Calculated properties

[r²SCAN] orthorhombic Cs7Au5H2 [Immm, #71]: ħω_p = 1.69 eV, rms electron group velocity at E_F = 3.03 ×10⁵ m/s, ρ·λ = 54.9 ×10⁻¹⁶ Ω m², lowest free-carrier plasma energy = 1.00 eV, plasma frequency along the direction where it is highest = 2.19 eV, figure of merit ρλ along the optimal transport axis = 34.3 ×10⁻¹⁶ Ω m²
[r²SCAN] cubic MgHfPdZn [F-43m, #216]: ħω_p = 4.59 eV, rms electron group velocity at E_F = 5.32 ×10⁵ m/s, ρ·λ = 13.6 ×10⁻¹⁶ Ω m²
[r²SCAN] orthorhombic SrAgGa2 [Cmcm, #63]: ħω_p = 4.18 eV, rms electron group velocity at E_F = 6.50 ×10⁵ m/s, ρ·λ = 19.3 ×10⁻¹⁶ Ω m², lowest free-carrier plasma energy = 3.92 eV, plasma frequency along the direction where it is highest = 4.62 eV, figure of merit ρλ along the optimal transport axis = 16.1 ×10⁻¹⁶ Ω m²
[r²SCAN] tetragonal LaAl4 [I4/mmm, #139]: ħω_p = 5.03 eV, rms electron group velocity at E_F = 6.34 ×10⁵ m/s, ρ·λ = 13.6 ×10⁻¹⁶ Ω m², lowest free-carrier plasma energy = 4.89 eV, plasma frequency along the direction where it is highest = 5.29 eV, figure of merit ρλ along the optimal transport axis = 11.3 ×10⁻¹⁶ Ω m²
[r²SCAN] monoclinic Sr3Au4Sn2 [C2/m, #12]: ħω_p = 3.59 eV, rms electron group velocity at E_F = 5.31 ×10⁵ m/s, ρ·λ = 21.7 ×10⁻¹⁶ Ω m², lowest free-carrier plasma energy = 2.42 eV, plasma frequency along the direction where it is highest = 4.83 eV, figure of merit ρλ along the optimal transport axis = 11.8 ×10⁻¹⁶ Ω m²
[r²SCAN] orthorhombic Mg5ZrZn6 [Cmmm, #65]: ħω_p = 4.43 eV, rms electron group velocity at E_F = 6.24 ×10⁵ m/s, ρ·λ = 17.3 ×10⁻¹⁶ Ω m², lowest free-carrier plasma energy = 4.14 eV, plasma frequency along the direction where it is highest = 4.92 eV, figure of merit ρλ along the optimal transport axis = 14.9 ×10⁻¹⁶ Ω m²
[r²SCAN] orthorhombic Sc6NiZn5 [Cmmm, #65]: ħω_p = 3.86 eV, rms electron group velocity at E_F = 3.98 ×10⁵ m/s, ρ·λ = 13.7 ×10⁻¹⁶ Ω m², lowest free-carrier plasma energy = 3.09 eV, plasma frequency along the direction where it is highest = 4.51 eV, figure of merit ρλ along the optimal transport axis = 10.1 ×10⁻¹⁶ Ω m²
[r²SCAN] antiperovskite Sc3InC: ħω_p = 0.74 eV, rms electron group velocity at E_F = 2.47 ×10⁵ m/s, ρ·λ = 228 ×10⁻¹⁶ Ω m²
[r²SCAN] tetragonal RhSb2O6 [P42/mnm, #136]: ħω_p = 2.61 eV, rms electron group velocity at E_F = 3.77 ×10⁵ m/s, ρ·λ = 28.5 ×10⁻¹⁶ Ω m², lowest free-carrier plasma energy = 1.72 eV, plasma frequency along the direction where it is highest = 2.96 eV, figure of merit ρλ along the optimal transport axis = 22.6 ×10⁻¹⁶ Ω m²
[r²SCAN] hexagonal ScPtSi [P-62m, #189]: ħω_p = 3.54 eV, rms electron group velocity at E_F = 4.53 ×10⁵ m/s, ρ·λ = 18.5 ×10⁻¹⁶ Ω m², lowest free-carrier plasma energy = 2.88 eV, plasma frequency along the direction where it is highest = 4.58 eV, figure of merit ρλ along the optimal transport axis = 12.4 ×10⁻¹⁶ Ω m²
[r²SCAN] cubic FeCoAlSi [F-43m, #216]: ħω_p = 3.39 eV, rms electron group velocity at E_F = 4.71 ×10⁵ m/s, ρ·λ = 23.5 ×10⁻¹⁶ Ω m²
[r²SCAN] monoclinic Zr3InS [C2/m, #12]: ħω_p = 3.09 eV, rms electron group velocity at E_F = 4.02 ×10⁵ m/s, ρ·λ = 21.6 ×10⁻¹⁶ Ω m², lowest free-carrier plasma energy = 1.75 eV, plasma frequency along the direction where it is highest = 4.44 eV, figure of merit ρλ along the optimal transport axis = 10.3 ×10⁻¹⁶ Ω m²
[r²SCAN] monoclinic Y8Se3S4 [C2/m, #12]: ħω_p = 2.81 eV, rms electron group velocity at E_F = 3.98 ×10⁵ m/s, ρ·λ = 27.6 ×10⁻¹⁶ Ω m², lowest free-carrier plasma energy = 2.51 eV, plasma frequency along the direction where it is highest = 3.28 eV, figure of merit ρλ along the optimal transport axis = 20.4 ×10⁻¹⁶ Ω m²
[r²SCAN] orthorhombic Sr3Ag11 [Immm, #71]: ħω_p = 4.77 eV, rms electron group velocity at E_F = 8.00 ×10⁵ m/s, ρ·λ = 18.2 ×10⁻¹⁶ Ω m², lowest free-carrier plasma energy = 4.54 eV, plasma frequency along the direction where it is highest = 5.13 eV, figure of merit ρλ along the optimal transport axis = 15.8 ×10⁻¹⁶ Ω m²
[r2SCAN+U] Sr2FeIrO6 [P21/c]: ħω_p = 2.51 eV, rms electron group velocity at E_F = 3.62 ×10⁵ m/s, ρ·λ = 29.7 ×10⁻¹⁶ Ω m², lowest free-carrier plasma energy = 2.48 eV, plasma frequency along the direction where it is highest = 2.55 eV, figure of merit ρλ along the optimal transport axis = 29.0 ×10⁻¹⁶ Ω m²
[r²SCAN] Ta2NbAl [P4/mmm]: ħω_p = 4.15 eV, rms electron group velocity at E_F = 4.92 ×10⁵ m/s, ρ·λ = 15.0 ×10⁻¹⁶ Ω m², lowest free-carrier plasma energy = 3.91 eV, plasma frequency along the direction where it is highest = 4.61 eV, figure of merit ρλ along the optimal transport axis = 12.4 ×10⁻¹⁶ Ω m²
[r²SCAN] orthorhombic CaYPd2Al4 [Amm2, #38]: ħω_p = 4.23 eV, rms electron group velocity at E_F = 5.38 ×10⁵ m/s, ρ·λ = 15.8 ×10⁻¹⁶ Ω m², lowest free-carrier plasma energy = 3.82 eV, plasma frequency along the direction where it is highest = 4.83 eV, figure of merit ρλ along the optimal transport axis = 12.7 ×10⁻¹⁶ Ω m²
[r²SCAN] hexagonal Ti10In3Sb3 [P-62m, #189]: ħω_p = 1.92 eV, rms electron group velocity at E_F = 2.14 ×10⁵ m/s, ρ·λ = 30.6 ×10⁻¹⁶ Ω m², lowest free-carrier plasma energy = 1.50 eV, plasma frequency along the direction where it is highest = 2.55 eV, figure of merit ρλ along the optimal transport axis = 19.1 ×10⁻¹⁶ Ω m²
[r2SCAN+rVV10] hexagonal Y6RuTe2 [P-62m, #189]: ħω_p = 1.69 eV, rms electron group velocity at E_F = 2.02 ×10⁵ m/s, ρ·λ = 37.8 ×10⁻¹⁶ Ω m², lowest free-carrier plasma energy = 1.65 eV, plasma frequency along the direction where it is highest = 1.77 eV, figure of merit ρλ along the optimal transport axis = 33.2 ×10⁻¹⁶ Ω m²
[r²SCAN] ScNi2B2 [C2/c]: ħω_p = 3.34 eV, rms electron group velocity at E_F = 2.96 ×10⁵ m/s, ρ·λ = 14.4 ×10⁻¹⁶ Ω m², lowest free-carrier plasma energy = 2.72 eV, plasma frequency along the direction where it is highest = 3.74 eV, figure of merit ρλ along the optimal transport axis = 12.8 ×10⁻¹⁶ Ω m²
[r²SCAN] orthorhombic IrPtGe2 [Pmn21, #31]: ħω_p = 3.85 eV, rms electron group velocity at E_F = 8.05 ×10⁵ m/s, ρ·λ = 27.2 ×10⁻¹⁶ Ω m², lowest free-carrier plasma energy = 2.67 eV, plasma frequency along the direction where it is highest = 5.24 eV, figure of merit ρλ along the optimal transport axis = 14.8 ×10⁻¹⁶ Ω m²
[r²SCAN] LaMgAg4In2 [R-3m]: ħω_p = 5.04 eV, rms electron group velocity at E_F = 6.66 ×10⁵ m/s, ρ·λ = 14.0 ×10⁻¹⁶ Ω m², lowest free-carrier plasma energy = 4.42 eV, plasma frequency along the direction where it is highest = 5.33 eV, figure of merit ρλ along the optimal transport axis = 13.2 ×10⁻¹⁶ Ω m²
[r²SCAN] Zr3PdAl3Si2 [P-62m]: ħω_p = 2.89 eV, rms electron group velocity at E_F = 3.10 ×10⁵ m/s, ρ·λ = 21.9 ×10⁻¹⁶ Ω m², lowest free-carrier plasma energy = 2.56 eV, plasma frequency along the direction where it is highest = 3.03 eV, figure of merit ρλ along the optimal transport axis = 21.4 ×10⁻¹⁶ Ω m²
[r²SCAN] tetragonal BaTa2Nb2O6 [P4/mmm, #123]: ħω_p = 3.26 eV, rms electron group velocity at E_F = 5.49 ×10⁵ m/s, ρ·λ = 26.1 ×10⁻¹⁶ Ω m², lowest free-carrier plasma energy = 2.94 eV, plasma frequency along the direction where it is highest = 3.41 eV, figure of merit ρλ along the optimal transport axis = 25.5 ×10⁻¹⁶ Ω m²